Simulation summary

We ran BLYP on TaNb₃As₂P₂ [Cm] (remark: doubtful: it includes the strain energy of another functional's geometry) and found that its energy of mixing from Nb2AsP and Ta2AsP in the Cm structure is -2.428 meV/atom.